First-principles data

1. Nb2TiC3 (C2/m, no. 12): r²SCAN formation energy per atom -0.84 eV/atom
2. TaV5N10 (Cm, no. 8): HSE (remark: doubtful: it includes the strain energy of another functional's geometry) Ta3N5–V3N5 mixing energy (Cmcm endmembers as reference) 27.08 meV atom⁻¹
3. VNi7 (Amm2, no. 38): N12 near-Fermi-level density of states (DOS, window half-width ≈ 0.4 eV) 1.578 states/eV per atom
4. Pd3Se2 (R32, no. 155): r²SCAN cell length a 6.456 Å, c lattice constant 7.853 Å
5. Ag2V3S6Te(10-10) surface (P-62m, no. 189), 4.7-Å-thick slab: r²SCAN average distance from each atom to its closest neighbor 2.313 Å, slab thickness d between the centres of the outermost atoms 3.585 Å, closest atom–atom distance 2.170 Å
6. hexagonal Gd2O3 (P-3m1), Sc substituting for Gd, 1 in 12: HSE theoretical largest spacing between adjacent energy levels near the Fermi level 5.272 eV, theoretical E_gap (HOMO-LUMO) 5.272 eV, cell spin magnetic moment 77 μB, highest spin moment of any atom 6.845 μB; vs measured: undoped Gd2O3 (cubic, Ia-3): band gap 5.4 eV
7. Sn2Ge5 (P1, no. 1), neutral germanium antisite on the tin site (site 2 of 4), in the tin-rich limit, using a cell of 28 atoms: DFT-LDA (remark: doubtful: it includes the strain energy of another functional's geometry) defect formation energy 0.06 eV
8. HfTi5In6(001) surface (Immm, no. 71), 19.0-Å-thick slab: GGA-PBEsol surface energy 1.40 J/m^2
9. BaTiO3(001) surface (C2/c, no. 15), 5.9-Å-thick slab: HSE theoretical energy band gap 4.98 eV; vs measured: bulk BaTiO3 (tetragonal, P4mm): band gap 3.2 eV (approximate)
10. Cd4BeSTe4 (Cm, no. 8): r2SCAN0 theoretical energy band gap 2.21 eV
11. AuAlS2(010) surface (P2/c, no. 13), 7.1-Å-thick slab: r²SCAN ionization energy 5.50 eV
12. NbRu2Ni (P4/mmm), Ti substituting for Nb, 1 in 8: r2SCAN+SOC near-Fermi-level density of states (DOS, window half-width ≈ 0.4 eV) 0.798 states/eV per atom
13. SnGe3 (R-3): PET-OMat-S (machine-learned potential) formation energy per atom 0.11 eV/atom
14. Na2InGaSe4(100) surface (I-4, no. 82), 13.4-Å-thick slab: HSEsol theoretical energy band gap 2.22 eV
15. Cu6MnWSe8 (P-4m2, no. 115), substitutional phosphorus on the selenium site (next to 3 Cu and 1 Mn), 1 of 16 replaced: r2SCAN+rVV10 cell spin magnetic moment 5 μB, highest spin moment of any atom 3.551 μB
16. Hf3TiSe4Te4 (P3m1, no. 156), substitutional scandium on the hafnium site (next to 3 Se and 3 Te), 1 of 9 replaced: r2SCAN+D3(BJ) near-Fermi-level density of states (DOS, window half-width ≈ 0.4 eV) 0.262 states/eV per atom
17. ScAl5N6 (P-4m2), neutral Sc vacancy, 48-atom cell: DD-RSH-CAM theoretical largest spacing between adjacent energy levels near the Fermi level 1.263 eV, theoretical E_gap (HOMO-LUMO) 0.000 eV, cell spin magnetic moment 1 μB, highest spin moment of any atom 0.170 μB
18. Fe2CoPt3, (010)-oriented film, t_film ≈ 11 Å, surface ∥ parent {110}_tet, Cu replacing the outermost Fe: r²SCAN workfunction 4.92 eV
19. Fe7Co (P-6m2, no. 187), substitutional manganese on the iron site (site 2 of 4), Mn doping level: 14.3%: HISS (remark: doubtful: the cells may be in different spin or electronic states, so their differences needn't come from the stated change) near-Fermi-level density of states (DOS, window half-width ≈ 0.4 eV) 0.544 states/eV per atom
20. La2ReO5 (I4/m), (100) surface, 8.9 Å film: vdW-DF2 (remark: doubtful: it includes the strain energy of another functional's geometry) surface energy 1.40 J/m^2
21. Co2Al5 (P63/mmc), Cd substituting for Al (next to 10 Al and 3 Co), 1 in 20: r²SCAN substitution energy E_sub 1.23 eV
22. Sc5Ga2N7 (C2/m, no. 12): DFT-LDA directional harmonic mean hole mass ⟨1/mh*⟩⁻¹ 0.428 m_0
23. ordered GeSe0.25Te0.75 (Pm, no. 6), neutral tellurium vacancy (site 2 of 2), 32-atom simulation cell, with respect to the elemental phases: r²SCAN defect formation energy 2.08 eV
24. CoNiInSb(100) surface (P21, no. 4), 19.4-Å-thick slab: r²SCAN near-Fermi-level density of states (DOS, window half-width ≈ 0.2 eV) 0.605 states/eV per atom
25. MgSnGeO3 (Cm): HSE (remark: doubtful: it includes the strain energy of another functional's geometry) MgSn2O3–MgGe2O3 mixing energy (C2/m endmembers as reference) 14.96 meV atom⁻¹
26. WMoRu5Ir (Amm2, no. 38): BEEF-vdW near-Fermi-level density of states (DOS, window half-width ≈ 0.4 eV) 0.886 states/eV per atom
27. Mg3Zr2 (R-3m, no. 166), substitutional cadmium on the magnesium site (next to 9 Mg and 3 Zr), Cd doping level: 8.33%: DFT-LDA near-Fermi-level density of states (DOS, window half-width ≈ 0.4 eV) 0.770 states/eV per atom
28. V2WSi6(001) surface (C222, no. 21), 6.4-Å-thick slab: HISS theoretical energy band gap 0.00 eV
29. TiVN(11-20) surface (P3m1, no. 156), 8.7-Å-thick slab: optB88-vdW workfunction 3.01 eV
30. ScTiIr (P31m, no. 157): HSE near-Fermi-level density of states (DOS, window half-width ≈ 0.4 eV) 0.744 states/eV per atom
31. Sc3In2AlN6 (P2/m, no. 10), substitutional silicon on the indium site, 1 of 4 replaced: HSE theoretical largest spacing between adjacent energy levels near the Fermi level 1.622 eV, theoretical E_gap (HOMO-LUMO) 0.000 eV
32. YPt2Zn (P4/mmm, no. 123), neutral platinum vacancy, 32-atom host supercell: r²SCAN near-Fermi-level density of states (DOS, window half-width ≈ 0.4 eV) 0.269 states/eV per atom